Computed values

Formula & Symmetry & Functional & Result \\
\hline
TiInAg₃S₄ & P-43m & r2SCAN+rVV10 & occupied Ti 3d band center relative to the valence band maximum -2.65 eV; S 3p orbital occupancy per atom 4.8; occupied S 3p band center relative to the valence band maximum -3.14 eV \\
GaK₃S₃ & P2₁/c & r2SCAN+rVV10 & occupied S 3p band center relative to the valence band maximum -1.09 eV \\
low-temperature rhombohedral Mo₄GaS₈ & - & r2SCAN meta-GGA & occupied S 3p band center relative to the valence band maximum -3.73 eV \\
Ba₃GeSe₄ & Pmn2₁ & r2SCAN+rVV10 & occupied Se 4p band center relative to the valence band maximum -1.34 eV \\
Rb2InGaBr6 & Fm-3m & r2SCAN+rVV10 & occupied Ga 4s band center relative to the valence band maximum -3.59 eV; Ga 4p orbital occupancy per atom 1.2; Br 4p orbital occupancy per atom 5.5; occupied Br 4p band center relative to the valence band maximum -2.87 eV \\
MnBi₂Cs₂S₅ & Pnma & r2SCAN+rVV10 & occupied Mn 3d band center relative to the valence band maximum -2.11 eV; S 3p orbital occupancy per atom 4.9; occupied S 3p band center relative to the valence band maximum -2.03 eV \\
K₂Ge₃As₃ & Pnnm & r2SCAN+rVV10 & occupied As 4s band center relative to the valence band maximum -10.26 eV; As 4p orbital occupancy per atom 3.7; occupied As 4p band center relative to the valence band maximum -2.40 eV \\
LaBaSb₂S₆ & P2₁/c & r2SCAN+rVV10 & occupied Sb 5s band center relative to the valence band maximum -8.42 eV; Sb 5p orbital occupancy per atom 2.4; S 3p orbital occupancy per atom 4.7; occupied S 3p band center relative to the valence band maximum -2.74 eV \\